First-principles data

When a Ga atom (bonded to 4 O at 1.84 to 1.98 Å) in InGaZnO₄ (amorphous, quench rate = 3 K/ps) (quenched, defect-free, sample ID 7) is calculated with r²SCAN with semicore states (remark: such values missed their lab check; a learned potential made the glass), the NQCC C_Q for Ga-71 is 16.0 MHz.